r²SCAN gives an O atom (bonded to 2 In and 1 Ga; 3.60 Å from the defect) at an O vacancy holding one H (charge -1; as H on metal; the missing O was bonded to 2 In and 1 Ga; nearest metals Zn at 1.6 Å, Ga at 1.7 Å, In at 2.3 Å, In at 2.5 Å and In at 3.7 Å) in amorphous phase of In-Ga-Zn-O with 1:2:1 cation stoichiometry (remark: not checked against measurements; a learned potential made the glass; metals trap two of the electrons, and in HSE06 such forms are almost never as stable as charge +1; without the cell's charged background, about 0.2 eV higher per unit of positive charge; with the core hole its sign may differ) an initial-state O 1s core-level binding energy shift relative to the O average in the defect-free film of -0.24 eV and an initial-state contribution to the O 1s binding energy shift, referenced to the same atom with no defect present of -0.01 eV.

rev-vdW-DF2 gives TaCl4 adsorbed on Al-terminated Al3Ta(110) precovered with 4.3 I per nm² (1.4 nm² cell) (remark: this method missed its lab check on clean surfaces; the layer rearranges into a higher form than its reference, and a lower one may exist; an adsorbed state may be short-lived) an adsorption energy, with more negative values meaning stronger binding of -1.59 eV.

transition-state theory on r2SCAN+rVV10 with PBEsol's prefactor gives the isolated Sb adatom on Ru(0001) at an A step (square microfacet) (remark: this method missed its lab check on barriers; the slab's magnetism may be an artefact) a jump rate per path over the step edge to the lower terrace at 25 °C of 29000 s⁻¹, a jump rate per path over the step edge to the lower terrace at 100 °C of 1e+06 s⁻¹, a jump rate per path over the step edge to the lower terrace at 250 °C of 5.9e+07 s⁻¹ and a jump rate per path over the step edge to the lower terrace at 400 °C of 5.6e+08 s⁻¹.

HSE06 predicts that Ca on Al's site next to Ge on Al's site in alpha-Al2O3 [R-3c] (charge -1, spin 1/2, about C3 symmetry, nucleus: Ca with 6 O at 2.07 to 2.29 Å, part of the defect, 2.88 Å from the atom with the most spin) (remark: this charge is never the stable one; the isotropic part lacks core polarization) has a ⁴³Ca Fermi-contact hyperfine constant of 0.70 MHz and an anisotropic ⁴³Ca hyperfine constant b (A∥ = a + 2b) of -0.11 MHz.

DD-PBE0 on HSE06 geometries predicts that Cd incorporated on the Si sublattice in 4H-SiC (4H polytype, charge +1, spin 3/2, on the hexagonal site of Si, about C3v symmetry, nucleus: C with 4 Si at 1.88 to 1.89 Å, 2.88 Å from the atom with the most spin, mean of 6 alike) has a ¹³C Fermi contact term a of 3.22 MHz, a b(¹³C) (where A∥ = a + 2b) of 2.24 MHz and a spin density integrated over the atom's Voronoi cell of 0.061 electrons.

rev-vdW-DF2 predicts that SiH₂CH₃ adsorbed on the CH₃-precovered, Si-terminated C54-TiSi₂(111) surface (10.3 CH₃/nm²) (A = 1.36 nm²) (remark: the surface itself rearranges; the layer rearranges into a higher form than its reference, and a lower one may exist; the layer has a lower arrangement that the search missed; may include a further rebuilding of the surface) has a Bader charge on the adsorbate (net) of -0.10 e, an adsorption-induced work function change of 0.18 eV and an upper end of the adsorbate's harmonic vibrational spectrum of 3049 cm⁻¹.

HSE06 gives As substituting for Ga near the interface between Al₂O₃ and As-terminated GaAs(001) (2.5 Å into the GaAs from interface 2, lower As-terminated (001) GaAs surface against Al₂O₃, 4 As nearest neighbours) (remark: one site in one model; this method missed its lab check) a +2/0 CTL relative to the GaAs VBM of 0.12 eV, a trap depth below the GaAs conduction band edge, +2/0 transition of 1.13 eV, a +2/0 trap level above the valence band edge of amorphous Al₂O₃ of 3.78 eV and a (+2/0) charge transition level below the CBM of amorphous Al₂O₃ of 1.66 eV.

r²SCAN predicts that an O atom (bonded to 1 In, 1 Ga and 2 Zn; 3.78 Å from the defect) at an O vacancy (charge +2; the missing O was bonded to 1 In and 2 Ga; nearest metals Ga at 2.0 Å, In at 2.1 Å, In at 2.8 Å, Ga at 3.0 Å and Ga at 3.1 Å) in amorphous InGaZnO4 (cooled at 270 K/ps) (remark: not checked against measurements; a learned potential made the glass; without the cell's charged background, about 0.2 eV higher per unit of positive charge; with the core hole its sign may differ) has an initial-state O 1s core-level binding energy shift relative to the O average in the defect-free film of 0.57 eV and an initial-state contribution to the O 1s binding energy shift, referenced to the same atom with no defect present of 0.04 eV.

r2SCAN+rVV10 predicts that the band of the rock of CH3 bonded to N (the 3rd highest in wavenumber of 3 such; 6 modes per cell) at the reacting site after the step O-H* + Hf(NMe2)4 → O-Hf(NMe2)3* + HNMe2 on β-Si3N4(0001) with 6.0 OH and 6.0 NH per nm² (1.5 nm² cell) (remark: not checked against measurements; the product may have lower forms) has a per-cell infrared absorption intensity for light polarized normal to the surface of 4.7 km/mol.

HISS gives interstitial H in amorphous In-Ga-Zn oxide (In:Ga:Zn = 10:1:1) (177-atom sample no. 6, Fermi level at the conduction band minimum, against ½H2) (remark: a learned potential made the glass; not checked against measurements) a formation energy at the most stable site in charge state +1 of -1.55 eV and an E_form at the most stable site (OH beside 2 trapped e⁻, q = -1) of 1.07 eV.

HSE06 + one-dimensional multiphonon theory predicts that Ru incorporated on the Zn sublattice in B4 ZnO (spin magnetic moments of 1 and 0 μB in charge states +3 and +2, respectively) (remark: other routes probably dominate; such values missed their lab check badly, and real capture can be far faster) has an electron capture cross-section σ_n at room temperature via direct multiphonon emission, defect charge q = +3 before capture of 3.2e-21 cm², an electron capture cross-section σ_n at 150 K via direct multiphonon emission, defect charge q = +3 before capture of 2e-22 cm², an electron capture cross-section σ_n at 450 K via direct multiphonon emission, defect charge q = +3 before capture of 3.9e-20 cm², a nonradiative electron capture coefficient at room temperature, direct multiphonon emission, for a center initially in charge state +3 of 7.5e-14 cm³/s and a local Arrhenius activation energy of the electron-capture cross-section σ_n at about 300 K, trap charge +3 before capture of 0.15 eV.

r2SCAN+rVV10 predicts that the reaction Hf-O + H2O → Hf-OH + H-O of one molecule with one Hf-O bond in La₂Hf₂O₇ with an amorphous structure (for one 2.03 Å Hf–O bond chosen for a low-energy transition state, attacked Hf bonded to 6 O, leaving O bonded to 1 Hf and 3 La at 87°, 95° and 96° to that bond) (remark: this method missed its lab check on reaction energies; a learned potential made the glass; other bonds change too; the search is unsure in glasses with a metal; the molecule falls apart with no barrier; the attacked bond doesn't fully break; the energy may include a settling of the glass) has a Gibbs free energy of reaction at 25 °C with each gas at 1 bar of -0.05 eV, a Gibbs free energy of reaction at 400 °C with each gas at 1 bar of 0.58 eV and a Gibbs free energy of reaction at 900 °C with each gas at 1 bar of 1.38 eV.

RPBE predicts that a single lead adatom on a bare TaC(100) surface (remark: the same calculation in r2SCAN+rVV10 missed its lab check on barriers) has an E_d (hopping, easiest direction) of 0.431 eV.

PBE0-D3(BJ)/SMD//B3LYP-D4 gives Si–O bond cleavage in Si(OH)₂F-OSi(OH)₃ (a cluster model of SiO₂) by HF in aqueous solution (plus 4 explicit H2O, etchant conc. 1 M, proceeding associatively on a path other than the lowest found) (remark: this method missed its lab check) an overall free-energy barrier ΔG‡ (25 °C, largest climb from the reactants or any earlier minimum) of 42.2 kJ/mol.

r2SCAN on HSE06 geometries predicts that a defect pair of Zr incorporated on the Hf sublattice and a Cu interstitial in monoclinic HfO₂ (charge 0, spin 1/2, about C1 symmetry, nucleus: Zr with 7 O at 2.10 to 2.32 Å and 1 Cu at 2.55 Å, part of the defect and with the most spin) (remark: not checked against measurements; this charge is never the stable one) has an e²qQ/h (⁹¹Zr) of 15.0 MHz.

r²SCAN gives Ti substituting for Sc at the coincidence interface of Al3Sc(111) with Ti(0001) (solute coverage 1 atom per 0.87 nm², 1:4 coincidence cell, 0° rotation, Ti strained -1.6% and -1.6%) (remark: this method missed its lab check; an idealized interface, with no sites tried inside the Ti; the conductor would break within itself first) a change in Griffith work of interfacial separation per solute atom (Rice-Wang, negative if embrittling), solute on the titanium fracture surface of 3.32 eV and a change in the Griffith work of interfacial separation due to the solute (solute on the Ti fracture surface) of 0.61 J/m².

HISS gives N replacing O, plus added H, near the interface of an amorphous Al₂O₃ layer on amorphous InGa₃Zn₂O₈ (distance from interface 1 into the amorphous InGa₃Zn₂O₈: 2.5 Å) (remark: one site in one model; shallow levels aren't counted; the passivant doesn't stay bonded at the defect; includes a wider rearrangement of the stack; a more oxidized form may be more stable) a stable charge state q at E_F = E_V (amorphous InGa₃Zn₂O₈) of 6 e and a stable charge state with the Fermi level at the conduction band minimum of a-InGa₃Zn₂O₈ of 0.00 e.

PBEsol on r2SCAN geometries gives Ga incorporated on the O sublattice in tetragonal IrO₂ [P4₂/mnm] (remark: not checked against measurements) a solution energy of Ga relative to bulk Ga and O₂ of 4.44 eV.

PBEsol predicts that perovskite BaTiO3 with 1 La for Ba and 1 Ga for Ti in 8 formula units (one quasi-random cell, stress-free, space group R3m) (remark: not checked against measurements) has a softest optical mode frequency at Γ (40 atoms per cell, LO-TO splitting not included) of 75 cm⁻¹ and a highest long-wavelength optical phonon frequency (40-atom cell, no longitudinal-transverse splitting) of 775 cm⁻¹.

PBE0-D3(BJ)/SMD//B3LYP-D4 predicts that the In(OH)₂(H₂O)-OGa(OH)₂(H₂O) cluster (model of an In-, Ga-, Zn- or Sn-based oxide such as IGZO or ITO) undergoing In-O bond cleavage by HCl in aqueous solution (3 additional explicit water molecules, 1 M preassociated etchant, incoming ligand binds to the metal first) (remark: this method missed its lab check; the metal has fewer neighbors than in many solids, so may react far more easily than its film; the metal may hold too few waters; ωB97M-V's barriers on metals are below measured ones; forms with a further bridge, which can be much lower, were left out) has an overall free-energy barrier ΔG‡ (25 °C, largest climb from the reactants or any earlier minimum) of 30.3 kJ/mol and a log10 k (Eyring, per bond, k in s⁻¹, 25 °C, 1 M preassociated etchant) of 7.5.

r²SCAN predicts that an extra Mg atom in amorphous Pd80Si20 (relaxed from the largest voids, mean over sites) (remark: this method missed its lab check; a learned potential made the glass; other atoms move most in some hops; single hops understate the barrier to diffusion) has a lowest hopping barrier (single jump) of 0.89 eV.

r²SCAN predicts that an In atom (bonded to 6 O; 3.71 Å from the defect) at an O vacancy with one H 2.8 Å away (charge -1; as H on metal; the missing O was bonded to 2 In and 1 Zn; the metals nearest to the vacant site are In at 1.8 Å, Zn at 1.9 Å, In at 2.5 Å, Zn at 2.7 Å and In at 3.6 Å) in a-InZnO (In:Zn = 5:1) (remark: such values missed their lab check, which had only other elements; a learned potential made the glass; it may ionize in a larger cell; metals trap two of the electrons, and in HSE06 such forms are almost never as stable as charge +1) has a ¹¹⁵In quadrupolar coupling constant C_Q of -228 MHz and an asymmetry parameter of the nuclear quadrupole interaction of 0.17.

r2SCAN+rVV10 gives Pd3/Pt(111) (minimum-energy configuration found, non-reacted with the surface) (remark: this method missed its lab check; the program warned about an electronic state; this method wrongly makes the bulk metal magnetic) an energy per atom relative to the bulk metal of 0.51 eV.

r²SCAN predicts that In replacing Si near the amorphous SiO₂/amorphous InGaZnO₄ interface (structural model 2) (at a depth of 0.3 Å in amorphous SiO₂ from interface 1, 4-fold coordinated by O) (remark: one site in one model; shallow levels aren't counted) has an only stable charge state within the gap of amorphous InGaZnO₄ of -1 e.

LAK on r2SCAN geometries predicts that an O atom (bonded to 4 In; 2.94 Å from the defect) at an O vacancy holding two H (charge 0; as two H on metals; the missing O was bonded to 1 In and 2 Zn; nearest metals Zn at 2.0 Å, In at 2.1 Å, Zn at 2.3 Å, In at 3.4 Å and In at 3.4 Å) in a-InZnO (In:Zn = 2:1) (remark: such values missed their lab check; a learned potential made the glass) has a C_Q(¹⁷O) of 1.96 MHz.

DD-r2SCAN predicts that a vacancy of Sc in cubic Sc2O3 [Ia-3] (on the Sc site with 6 O neighbours at a mean 2.12 Å, net spin 1 μB at charge 0 and 0 μB at charge -1) (remark: one charge is never the lowest (negative U); such values missed their lab check) has an E(q = 0, R_eq of q = -1) − E(q = 0, R_eq of q = 0) of 1.57 eV, a HR factor, q = 0, starting at the q = -1 geometry of 28, an effective vibrational energy ħΩ of the charge 0 state along the 0/-1 configuration coordinate of 51 meV, an E(q = -1, R_eq of q = 0) − E(q = -1, R_eq of q = -1) of 1.64 eV, a HR factor, q = -1, starting at the q = 0 geometry of 31 and an effective vibrational energy ħΩ of the charge -1 state along the 0/-1 configuration coordinate of 49 meV.

TASK on r2SCAN geometries predicts that the 4H polytype of SiC (P6₃mc) in which magnesium occupies 1.56% of the carbon sites (7.6×10²⁰ dopants per cm³) (dopants neutral and periodically repeated, site with 4 Si nearest neighbours (hexagonal), cell held at the undoped r2SCAN lattice, Wyckoff site symmetry m, SOC off) (remark: not checked against measurements; another form is close in energy, and other methods may prefer it) has an E_V(doped) − E_V(undoped) with the host cores aligned of -0.086 eV, an unfolded spectral weight of the valence band maximum of 89 %, a fraction of the valence band edge state on magnesium of 0.3 %, an exchange splitting of the valence band maximum (minority minus majority spin) of 0.023 eV, a ΔE_C on doping (host-core aligned) of 0.100 eV and a spectral weight P_Km(k) of the conduction band edge state of 79 %.

r²SCAN predicts that a defect pair of Zr incorporated on the Si sublattice and Zr incorporated on the Si sublattice in alpha-quartz SiO₂ [P3₂21] (spin-polarized, total moment 0 μB at charge state 0 and 1 μB at charge state -1, not the lowest-energy structure but a metastable one at charge state -1) (remark: the same atoms are lower as another defect; the pair isn't bound at some charges; such energies were too low in their lab check) has a vertical photoionization energy for electron emission from charge state -1 of 1.33 eV and a vertical emission energy for recombination of a valence band hole with the defect in charge state -1 of 5.28 eV.

HSE06 on r2SCAN geometries gives an O atom (bonded to 3 In and 1 Zn at 1.94 to 2.28 Å) in a-InZnO (In:Zn = 1:2) (pristine structure from quench run 5) (remark: such values missed their lab check; a learned potential made the glass) a C_Q(¹⁷O) of -3.09 MHz.

G0W0@ωB97X-D3(BJ)//ωB97X-D3(BJ) predicts that gaseous TaEtCl3 (name: trichloro(ethyl)tantalum) (remark: not checked against measurements) has a binding energy of the occupied level numbered 1 from the HOMO, degenerate sets counted once of 7.1 eV, a binding energy of the occupied level numbered 2 from the HOMO, degenerate sets counted once of 10.4 eV, a binding energy of the occupied level numbered 3 from the HOMO, degenerate sets counted once of 11.8 eV, a binding energy of the occupied level numbered 4 from the HOMO, degenerate sets counted once of 12.2 eV, a binding energy of the occupied level numbered 5 from the HOMO, degenerate sets counted once of 12.5 eV and a binding energy of the occupied level numbered 6 from the HOMO, degenerate sets counted once of 12.9 eV.

r2SCAN+rVV10 predicts that the removal of one surface atom as SiI2(g) on silicon (100) surface, initially bare with p(2×2) buckled dimers, with 13.5 × 10¹⁴ I atoms/cm² adsorbed (cell area 1.18 nm²) (remark: not checked against measurements; a rebuilt layer, which a real surface needn't reach; an upper bound; may include the layer's own relaxation) has a lowest removal energy found among the sites, with any ligands supplied by the surface of 1.26 eV.

harmonic transition-state theory on RPBE//rev-vdW-DF2 gives the loss of one H atom from adsorbed CH₃CH₂OH to the Mo(110) surface, leaving CH₃CHOH* and H*, at an oxygen precoverage of 10.7 atoms per nm² (A = 1.12 nm²) (remark: the layer has a lower arrangement that the search missed; any barrier to entering the layer is left out) a log10 of the reactive sticking coefficient at 300 °C, neglecting site blocking by the layer of -16.2.